First-principles data

Crystal, Symmetry, System, Functional, Voronoi atomic spin population ρ [electrons]
baddeleyite-type HfO2, -, "F_O–Ti_Hf complex, charge 0, spin 1/2, on the O site with 3 Hf at a mean 2.08 Å, about C1 symmetry, nucleus: Hf with 7 O at 2.05 to 2.26 Å, 3.57 Å from the atom with the most spin", r2SCAN on HSE06 geometries, 0.002
3C-SiC, "F-43m, no. 216", "P_Si–v_Si complex, 3C polytype, charge 0, spin 3/2, about Cs symmetry, nucleus: Si with 4 C at 1.84 to 1.90 Å, 1.84 Å from the atom with the most spin", PBEsol on HSE06 geometries, 0.014